When a surface Ir atom (bonded to 9 Ir, and to Cl of the adsorbate; level with the adsorbate-free surface's top heavy atom; one of 4 alike) beside reacted BCl3 (split into BCl2 (on Ir) and Cl (on Ir)) on clean (111) surface of iridium (adsorption density 0.98 nm⁻²) is calculated with RPBE ΔSCF on r²SCAN+rVV10 geometries (remark: its lab check passed, but had no case like this; other products may be lower), the Fermi-referenced Ir 4f7/2 XPS binding energy calibrated to a single measured peak is 60.48 eV and the Ir 4f7/2 CLS relative to the substrate component is -0.33 eV.